HSE06 on r²SCAN geometries gives an ordered alloy with N on 1 of 16 Si sites in Si (space group Fd-3m) (neutral Si15N cell of symmetry R3m, in shear on (111) along [11-2], other stresses relaxed) (remark: the structure may change to another form before the highest stress; the cell distorts with no load, and only one orientation of that was followed; on a coarse k-mesh that may miss the band edges) a band gap at the r2SCAN peak stress (highest occupied to lowest unoccupied level, zero if the solute adds carriers) of 0.00 eV.
r²SCAN predicts that cubic GaSb (space group F-43m) (uniaxial deformation normal to the (100) planes, Poisson effect suppressed) (remark: on a k-mesh that may miss the band edges) has a theoretical band gap at 15% tensile strain of 0.00 eV, a theoretical band gap at 18% tensile strain of 0.00 eV, a theoretical band gap at 21% tensile strain of 0.00 eV, a theoretical band gap at 24% tensile strain of 0.00 eV, a theoretical band gap at 27% tensile strain of 0.00 eV and a theoretical band gap at 30% tensile strain of 0.00 eV.